First-principles data

PBE0-D3(BJ)//ωB97X-D3(BJ) gives the reactant complex of the gas-phase protolysis Ni(CH3O)Cl + CH3OH → Ni(CH3O)2 + HCl (triplet) (remark: not checked against measurements) an enthalpy relative to the separated reactants at 298 K of -70.4 kJ mol⁻¹. PW6B95-D3(BJ)//ωB97X-D3(BJ) predicts that the reactant complex of the gas-phase abstraction Sc(Me-amd)3 + H → Sc(CH3NC(CH3)NCH2)(Me-amd)2 + H2 (doublet; Me-amd: N,N'-dimethylacetamidinate) (remark: not checked against measurements) has an enthalpy relative to the separated reactants at 298 K of -3.9 kJ mol⁻¹. PBE0-D3(BJ)//ωB97X-D3(BJ) predicts that the precursor complex in the gas-phase ligand metathesis of GaF$_{3}$ with SiCl$_{4}$ giving GaClF$_{2}$ and SiCl$_{3}$F (multiplicity: singlet) (remark: not checked against measurements) has an enthalpy relative to the separated reactants at 298 K of -35.7 kJ mol⁻¹. r2SCAN-D4//ωB97X-D3(BJ) gives the reactant complex of the gas-phase ligand exchange HfH2Cl2 + AlH3 → HfH3Cl + AlH2Cl (singlet) (remark: not checked against measurements) an enthalpy relative to the separated reactants at 298 K of -179.3 kJ mol⁻¹. PW6B95-D3(BJ)//ωB97X-D3(BJ) gives the reactant-side complex (gas-phase protolysis, Ti(NH$_{2}$)$_{2}$F$_{2}$ + NH$_{3}$ → Ti(NH$_{2}$)$_{3}$F + HF) (multiplicity: singlet) (remark: not checked against measurements) an enthalpy relative to the separated reactants at 298 K of -48.2 kJ mol⁻¹. PBE0-D3(BJ)//ωB97X-D3(BJ) gives the pre-reaction complex of the gas-phase oxidative addition RhCl(CO) + SiHCl$_{3}$ → RhH(SiCl$_{3}$)Cl(CO) (triplet state) (remark: not checked against measurements) an enthalpy relative to the separated reactants at 298 K of -38.3 kJ mol⁻¹. ωB97M-V//ωB97X-D3(BJ) gives the reactant complex of the gas-phase protolysis Ir(CH2CHCHCH2)Cp + HCl → Ir(CH2CHCHCH2)Cl + CpH (multiplicity: singlet) (remark: not checked against measurements) an enthalpy relative to the separated reactants at 298 K of -31.8 kJ mol⁻¹. PBE0-D3(BJ)//ωB97X-D3(BJ) gives an intermediate of the gas-phase abstraction Ti(N(CH3)2)2Cl2 + H → Ti(N(CH3)2)2Cl + HCl (doublet, with both the old and the new bonds, off the path) (remark: not checked against measurements) an enthalpy relative to the separated reactants at 298 K of -34.9 kJ mol⁻¹. PBE0-D3(BJ)//ωB97X-D3(BJ) gives the reactant complex of the gas-phase oxidative addition RhCl(CO) + PH3 → RhH(PH2)Cl(CO) (triplet) (remark: not checked against measurements) an enthalpy relative to the separated reactants at 298 K of -96.8 kJ mol⁻¹. PW6B95-D3(BJ)//ωB97X-D3(BJ) gives the reactant complex of the gas-phase protolysis W((CH3)3CN)2(N(CH3)2)2 + N2H4 → W((CH3)3CN)2(N(CH3)2)(NH2NH) + HN(CH3)2 (multiplicity: singlet) (remark: not checked against measurements) an enthalpy relative to the separated reactants at 298 K of -25.4 kJ mol⁻¹. PBE0-D3(BJ)//ωB97X-D3(BJ) gives the product complex of the gas-phase protolysis Sc(N(CH3)2)3 + CH3OH → Sc(N(CH3)2)2(CH3O) + HN(CH3)2 (singlet) (remark: not checked against measurements) an enthalpy relative to the separated reactants at 298 K of -197.6 kJ mol⁻¹. ωB97M-V//ωB97X-D3(BJ) predicts that the reactant complex of the gas-phase protolysis MgCp2 + N2H4 → Mg(NH2NH)Cp + CpH (singlet) (remark: not checked against measurements) has an enthalpy relative to the separated reactants at 298 K of -41.9 kJ mol⁻¹. PW6B95-D3(BJ)//ωB97X-D3(BJ) gives the reactant complex of the gas-phase abstraction Co(Me-amd)2 + H → Co(CH3NC(CH2)NCH3)(Me-amd) + H2 (quintet; Me-amd: N,N'-dimethylacetamidinate) (remark: not checked against measurements) an enthalpy relative to the separated reactants at 298 K of -2.1 kJ mol⁻¹. r2SCAN-D4//ωB97X-D3(BJ) gives an intermediate minimum on the potential energy surface for the gas-phase ligand exchange TaBr$_{5}$ + BCl$_{3}$ → TaBr$_{4}$Cl + BBrCl$_{2}$ (spin multiplicity 1, containing both the breaking and the forming bonds) (remark: not checked against measurements) an enthalpy relative to the separated reactants at 298 K of 8.8 kJ mol⁻¹. r2SCAN-D4//ωB97X-D3(BJ) gives the product complex of the gas-phase protolysis MoHCp(CO)3 + CH3OH → MoH(CH3O)(CO)3 + CpH (multiplicity: singlet) (remark: not checked against measurements) an enthalpy relative to the separated reactants at 298 K of 146.4 kJ mol⁻¹. r2SCAN-D4//ωB97X-D3(BJ) predicts that an intermediate in the gas-phase ligand-exchange reaction WH(O)2Cl + AlH3 → WH2(O)2 + AlH2Cl (spin singlet, W-Cl retained and W-H formed, other reacting bonds absent) (remark: not checked against measurements) has an enthalpy relative to the separated reactants at 298 K of -160.1 kJ mol⁻¹. PBE0-D3(BJ)//ωB97X-D3(BJ) predicts that an intermediate in the gas-phase ligand-exchange reaction WO2Cl2 + AlH(CH3)2 → WH(O)2Cl + Al(CH3)2Cl (singlet state, after bond formation but before bond cleavage) (remark: not checked against measurements) has an enthalpy relative to the separated reactants at 298 K of -110.7 kJ mol⁻¹. PW6B95-D3(BJ)//ωB97X-D3(BJ) gives the product complex of the gas-phase protolysis Sc(Me-amd)3 + HI → Sc(Me-amd)2I + HMe-amd (singlet; HMe-amd: N,N'-dimethylacetamidine, Me-amd: N,N'-dimethylacetamidinate) (remark: not checked against measurements) an enthalpy relative to the separated reactants at 298 K of -154.2 kJ mol⁻¹. r2SCAN-D4//ωB97X-D3(BJ) gives the reactant complex of the gas-phase ligand exchange Sn(N(CH3)2)4 + Al(CH3)3 → Sn(N(CH3)2)3(CH3) + Al(N(CH3)2)(CH3)2 (multiplicity: singlet) (remark: not checked against measurements) an enthalpy relative to the separated reactants at 298 K of -109.5 kJ mol⁻¹. PBE0-D3(BJ)//ωB97X-D3(BJ) predicts that a reaction intermediate of Ru(CH$_{2}$CHCH$_{2}$)$_{2}$ + N$_{2}$H$_{4}$ → Ru(CH$_{2}$CHCH$_{2}$)$_{2}$(NH$_{2}$)$_{2}$ (oxidative addition, gas phase) (spin multiplicity 1, containing both the breaking and the forming bonds) (remark: not checked against measurements) has an enthalpy relative to the separated reactants at 298 K of -90.5 kJ mol⁻¹. PW6B95-D3(BJ)//ωB97X-D3(BJ) gives the pre-reaction complex of the gas-phase oxidative addition Mo(CH$_{2}$CHCHCH$_{2}$)$_{2}$ + NH$_{3}$ → MoH(CH$_{2}$CHCHCH$_{2}$)$_{2}$(NH$_{2}$) (triplet state) (remark: not checked against measurements) an enthalpy relative to the separated reactants at 298 K of -74.2 kJ mol⁻¹. r2SCAN-D4//ωB97X-D3(BJ) gives the WO$_{2}$Cl$_{2}$·HN(CH$_{3}$)$_{2}$ reactant complex preceding gas-phase protolysis to WO$_{2}$(N(CH$_{3}$)$_{2}$)Cl + HCl (multiplicity: singlet) (remark: not checked against measurements) an enthalpy relative to the separated reactants at 298 K of -102.5 kJ mol⁻¹. r2SCAN-D4//ωB97X-D3(BJ) gives an intermediate minimum on the potential energy surface for the gas-phase ligand exchange Rh(CH$_{2}$CHCH$_{2}$)(CO)$_{2}$ + SiCl(CH$_{3}$)$_{3}$ → RhCl(CO)$_{2}$ + Si(CH$_{2}$CHCH$_{2}$)(CH$_{3}$)$_{3}$ (S = 0, its only reacting bonds being the original Rh–C and the newly formed Rh–Cl) (remark: not checked against measurements) an enthalpy relative to the separated reactants at 298 K of 43.1 kJ mol⁻¹. ωB97M-V//ωB97X-D3(BJ) predicts that the pre-reaction complex of the gas-phase insertion RuCl2(CO)3 + SiF2 → Ru(SiClF2)Cl(CO)3 (spin singlet) (remark: not checked against measurements) has an enthalpy relative to the separated reactants at 298 K of -100.2 kJ mol⁻¹.